At the HSE06-D3(BJ)//r2SCAN+rVV10 level, the reaction Ru(tmm)(CO)3 → Ru(tmm)(CO)2* + CO (Ru(tmm)(CO)3 = tricarbonyl(trimethylenemethane)ruthenium) at a full inhibitor layer of butyltrihydroxysilane (bound by Si(nBu)(OH)3 → SiC4H11O3* + H*; 2.8 per nm²), less one molecule per cell, on methylated amorphous SiO2 with 2.8 Si-CH3/nm² and 1.4 OH/nm² (model of SiOCH) (1.45 nm² supercell) (remark: not checked against measurements; one patch of a glass that a learned potential made; the slab may have a lower form) shows a reaction energy (from the separated reactants to the adsorbed products) of 1.10 eV and a reaction energy (from the separated reactants to the separated products) of 1.31 eV. According to rev-vdW-DF2, SiH2F2* → SiHF2* + H* on the Si-terminated (10-11) surface of hexagonal MoSi2 (remark: not checked against measurements; the surface itself rearranges; a pose with a barely broken bond is lower) has a reaction energy (each species adsorbed separately) of -0.77 eV. According to rev-vdW-DF2, the decomposition of chemisorbed or physisorbed C2H2 to surface-bound CHC and H on Hf/N-terminated HfN(100) has a C-H distance in the transition state (breaking bond) of 1.63 Å, a magnitude of the transition state's imaginary frequency (rigid slab) of 869 cm-1, a net Bader charge on the adsorbate in the transition state of -1.27 e and a zero-point correction to the forward barrier of -0.16 eV. At the transition-state theory on HSE06-D3(BJ)//r2SCAN+rVV10 level, tetrakis(dimethylamido)hafnium adsorbed on a full inhibitor layer of butanethiol (bound by BuSH + OH* → C4H9S* + H2O; 4.1 per nm²), less one molecule per cell, on amorphous MoO3 with 4.1 OH per nm² (a model of molybdenum's native oxide) (1.46 nm² cell, gas at 10 Pa) (remark: not checked against measurements; one patch of a glass that a learned potential made; with estimated vibrations) shows a log10 of the equilibrium fractional coverage by the intact molecule, ignoring reactions (250 °C) of -8.6. According to r2SCAN+rVV10, RuO4 adsorbed on a full inhibitor layer of butylamine (bound by BuNH2 → C4H10N* + ½ H2; 5.6 per nm²) on bare TiN(100) (1.78 nm² cell) (remark: not checked against measurements) has a molecular adsorption energy (negative if bound) of -2.78 eV. At the HSE06 level, amorphous quaternary In-Ga-Zn-O oxide, In:Ga:Zn = 1:1:4 by atom count (remark: a learned potential made the glass) shows a share of the highest filled state on In of 1 %, a share of the highest filled state on Ga of 1 %, a share of the highest filled state on Zn of 19 % and a share of the highest filled state on O of 80 %. According to ωB97M-V//ωB97X-D3(BJ), gaseous SnCl3(thf) (name: trichloro(tetrahydrofuran)tin) (remark: not checked against measurements) has an adiabatic electron affinity (the anion is in loosely held pieces) of 3.79 eV. At the r2SCAN-D4//ωB97X-D3(BJ) level, the gas-phase dissociative electron attachment e⁻ + Rh(Me-amd)(CO)2 → Rh(CO)2 + Me-amd⁻ (Me-amd: N,N'-dimethylacetamidinato) (remark: not checked against measurements) shows a thermochemical threshold energy at 0 K of 2.25 eV. At the r2SCAN+rVV10//rev-vdW-DF2 level, the reaction CCCC* → CCC* + C* on Rh(111) (remark: the same calculation in rev-vdW-DF2 missed its lab check; the slab's lower magnetic state isn't used) shows an activation barrier from the adsorbed reactant of 1.19 eV. At the r2SCAN on r2SCAN+rVV10 geometries level, a vacuum-separated ZrO2 (101) slab containing 6 cation planes and constructed from the tetragonal structure (space group P42/nmc) (pristine surface, indexed using lattice parameters 3.6, 3.6 and 5.2 Å) (remark: not checked against measurements) shows a surface energy (mean of both faces) of 1.24 J/m2, an energy relative to the bulk monoclinic (P21/c) phase of 373.1 meV per cation, an energy of the crystal that it was cut from relative to the bulk monoclinic (P21/c) phase of 79.8 meV per cation and a magnitude of the difference between its faces' vacuum levels of 0.00 eV. According to r2SCAN+rVV10//rev-vdW-DF2, the reaction COH* → OH* + C* on Al/Rh-terminated RhAl(110) (remark: the same calculation in rev-vdW-DF2 missed its lab check) has an activation barrier from the adsorbed reactant of 1.07 eV. According to r2SCAN+rVV10, a full inhibitor layer of phenylphosphonic acid (bound by PhPO3H2 → PC6H6O3* + ½ H2) on bare (0001) face of ruthenium (grafting density 1.9 molecules/nm², 1.57 nm² simulation cell) (remark: this method missed its lab check on layers' densities and losses) has a mean reaction energy per molecule of -4.46 eV and a reaction energy of putting back the most weakly held molecule of -4.40 eV. According to r2SCAN, polar orthorhombic (Pca21) HfO2 with Sc on 6.25% of the cation sites and compensating vacancies on 1.56% of the O sites ((111) film at 0% biaxial strain, one quasi-random Hf30Sc2O63 cell, single domain, axis 1 the long one and 3 along the polarization as counted from fluorite) (remark: not checked against measurements) has an elastic constant C44 of 90 GPa, an elastic constant C55 of 86 GPa and an elastic constant C66 of 125 GPa. According to a collision-limit estimate on CCSD(T)//PBE0-D3(BJ) with Lindemann falloff, the gas-phase reaction Al(CH3)Br2 → AlBr2 + CH3 (remark: not checked against measurements) has a log10 of an upper bound on the rate constant in s⁻¹ (300 °C, in 100 Pa of N2) of -13.5. At the r2SCAN + harmonic transition-state theory level, interstitial fluorine diffusion in TiAl3 [I4/mmm] (along the fastest axis, which lies in the (001) plane, F2 pressure of 1 bar, dilute-solution approximation, ignoring compound phases) (remark: not checked against measurements; beyond the dilute limit, so only a formal value) shows a log10 of the permeability in atoms/(m s) (100 °C) of 34.7, a log10 of the permeability in atoms/(m s) (400 °C) of 27.2 and a log10 of the permeability in atoms/(m s) (800 °C) of 23.8. At the ωB97X-D3(BJ) level, gaseous LaCl3(OH2) (name: aquatrichlorolanthanum) shows a Hirshfeld charge on the La atom of 0.83 e, a least positive Hirshfeld charge on one Cl atom of -0.35 e, a most positive Hirshfeld charge on one Cl atom of -0.34 e and a Hirshfeld charge on the aqua ligand of 0.23 e.